Calculated properties

| crystal | space group | system | functional | remark | result |
|---|---|---|---|---|---|
| Be on Ta's site in amorphous Ru37Ta37N26 | - | mean over sites | r²SCAN | a learned potential made the glass | local moment on the Be atom 0 Bohr magnetons; shortest interatomic distance from Be 1.67 angstrom |
| hexagonal vanadium aluminum carbide (V₂AlC) | P6₃/mmc, no. 194 | point defect Be_V | r²SCAN | - | atomic magnetic moment of beryllium 0 Bohr magnetons; V_rel -1.3 Å^3; minimum Be-C distance 1.87 angstrom |